DFT results

With DFT-PBE, we obtain for NiBa2F6 (#164) a formation energy of -3.14 eV per atom.

Calculations on FeOCl (iron oxychloride) (#59) with r2SCAN+rVV10 yield a theoretical excess of a free layer's least direct gap over its band gap of 0.10 eV, a depth of a free layer's highest filled level below the vacuum's of 7.28 eV, a step in the vacuum level across a free layer of 0.00 eV, a theoretical excess of a free layer's band gap over the crystal's of 0.02 eV and a net moment of a free layer of 0 μB per nm².

Calculations on Os2TiZnSr4O12 (#2) with DFT (r2SCAN) yield a largest atomic moment of 1.24 μB, a magnetisation of 0.00 T and a lead of parallel spins over the best other order of -81 meV per magnetic atom.

With DFT (r2SCAN), we obtain for BeNi4Sc (#191) a shear modulus of 80 GPa and a Young's modulus of 207 GPa.

Calculations on WCdMg2N4 (#31) with DFT (r2SCAN) yield a formation energy of -0.76 eV per atom.

With hybrid DFT (HSE06), we obtain for Cr5O8 (C2/m) a band gap by HSE06 of 0.00 eV.

With vdW-DF-cx, we obtain for Ir4SbTe7 (R3) a formation energy of -0.25 eV per atom.

With r2SCAN+rVV10, we obtain for Cu6Ba3O8Br2 (#123) a density of 5.16 g/cm³, an energy above competing phases of 42 meV/atom, a cohesive energy of 4.51 eV/atom and a states at Fermi level of 0.15 per eV per atom.

With DFT-PBE, we obtain for NaFeAs (sodium iron arsenide) (#129) a formation energy of -0.31 eV per atom.

With DFT (r2SCAN), we obtain for GaZn3K2As4 (#21) a volume of 23.5 Å³ per atom.

With r2SCAN+rVV10, we obtain for CdHgLa (#194) a density of 9.62 g/cm³, an energy above competing phases of -13 meV/atom, a cohesive energy of 2.63 eV/atom and a states at Fermi level of 0.68 per eV per atom.

With optB86b-vdW, we obtain for TaSBr (#160) a formation energy of -1.02 eV per atom.